* thermal ALD of TiSi2 on Si-terminated C54-TiSi2(111) from Ti(N(CH3)2)3Cp, then SiH2I2, doses: 10 Pa for 2 s then 100 Pa for 10 s, with 5 s purges: a mean-field microkinetic model on r²SCAN+rVV10//rev-vdW-DF2 (worse than guessing on published processes) (remark: this model missed its lab check; the model has no sink for the precursor's carbon, so any that stays limits growth; saturation is unsure, as dense layers rebuild the surface; no growth of TiSi2, with solid SiC favoured; that may be false, as this functional puts deposition too far uphill) net Si GPC at 100 °C 0.00 atoms/nm², net Ti GPC at 100 °C 0.00 atoms/nm², net Si GPC at 200 °C 0.00 atoms/nm², net Ti GPC at 200 °C 0.00 atoms/nm², net Si GPC at 300 °C 0.00 atoms/nm², net Ti GPC at 300 °C 0.00 atoms/nm²
* thermal ALD cycle TaCl5 → purge → SiH2Cl2 → purge for TaSi2 on the Si-terminated (10-12) surface of TaSi2, doses: 10 Pa for 2 s then 100 Pa for 10 s, with 5 s purges: a mean-field microkinetic model on optB88-vdW//rev-vdW-DF2 (worse than guessing on published processes) (remark: this model missed its lab check; some by-products' volatility is assumed; saturation is unsure, as dense layers rebuild the surface; etching; that may be false, as this functional puts deposition too far uphill; the amount may depend on the film's assumed reach) net Si GPC at 400 °C -0.63 atoms/nm², net Ta GPC at 400 °C -0.31 atoms/nm²